Simulation summary

| Crystal | System | Functional | Remark | Result |
|---|---|---|---|---|
| Li/1T-PtSe2 monolayer with one upper-face Se monovacancy (one Li atom, no substrate) | as adsorbed, incident from above | r2SCAN+rVV10 | this method missed its lab check | atom height above the monolayer mid-plane 1.79 Å |
| Pd adatom on a free-standing InSe monolayer containing a single top-layer Se vacancy | activated state for permeation through the membrane | r2SCAN+rVV10 | - | atom height above the monolayer mid-plane -1.28 Å; net Bader charge of Pd -0.23 e; site-projected moment of Pd (Hirshfeld scheme) 0.00 Bohr magnetons; total spin moment M_tot 0 Bohr magnetons; r_min(Pd–In) 2.56 Å; r_min(Pd–Se) 2.65 Å |
| Pt adatom on free-standing 1H-WSe2 monolayer with a W monovacancy | relaxed adsorption configuration, approached from below | r2SCAN+rVV10 | this method missed its lab check | atom height above the monolayer mid-plane -0.22 Å |
| one K atom on free-standing monolayer 1T-PtSe2 with one Se vacancy in the upper face | at the transition state for passing through | r2SCAN+rVV10 | - | atom height above the monolayer mid-plane -0.92 Å; net Bader charge of K 0.77 e; site-projected moment of K (Hirshfeld scheme) 0.01 Bohr magnetons; total spin moment M_tot 1 Bohr magnetons; r_min(K–Se) 2.88 Å; r_min(K–Pt) 2.89 Å |